First-principles data

SmAuAs2 (space group P4/nmm), element: Au
functional: r2SCAN, with a core hole
mean Au 4f7/2 core-level binding energy from core-hole calculations: 84.07 eV
maximum Au 4f7/2 BE difference between sites: 0.00 eV

PbBiHg2F7 (space group P1, #1)
functional: HSE06
V/N: 21 Å^3/atom

CaMg2N2 (space group P-3m1)
functional: vdW-DF3-opt2
heat of formation: -1.0 eV atom⁻¹

SbS2 (space group C2/m, #12)
functional: r2SCAN+rVV10
calculated density: 4.27 g cm⁻³
cohesive energy of the solid: 3.18 eV atom⁻¹

BaAc3Au4 (space group Pm, #6)
functional: r2SCAN+rVV10
transport spin polarisation P_t (negative for minority spin): 0.0 %
r.m.s. velocity on the Fermi surface: 3.50 10⁵ m/s
lowest Drude plasma frequency in any crystal direction: 2.86 eV
resistivity × mean free path (ρλ): 20.9 10⁻¹⁶ Ω m²
resistivity–mean free path product along the most favorable axis: 19.7 10⁻¹⁶ Ω m²
worst-axis ρλ product: 22.9 10⁻¹⁶ Ω m²

Tl2HgHfSe4 (space group C2/c)
functional: r²SCAN
heat of formation: -0.8 eV atom⁻¹

PtSiS (space group Pmn21)
functional: r²SCAN
heat of formation: -0.8 eV atom⁻¹

caesium tetrabromocadmate (Cs2CdBr4) (space group P21/m, #11)
functional: r2SCAN+rVV10
calculated density: 4.25 g cm⁻³
energy above the lowest-energy combination of other phases: 22 meV atom⁻¹
cohesive energy of the solid: 2.90 eV atom⁻¹

Er6MgPb (space group Fm-3m, #225)
functional: r²SCAN
V/N: 28 Å^3/atom

La2CoGaO6 (space group R-3, #148)
functional: PBEsol
calculated bandgap energy: 0.6 eV

Nb5Sb2Te2 (space group C2/m, #12)
functional: r²SCAN
calculated density: 8.13 g cm⁻³
energy above the lowest-energy combination of other phases: 24 meV atom⁻¹
cohesive energy of the solid: 5.04 eV atom⁻¹
total DOS at the Fermi energy: 0.51 per eV per atom

Na4BaSbP (space group R3m, #160)
functional: r²SCAN
calculated bandgap energy: 1.3 eV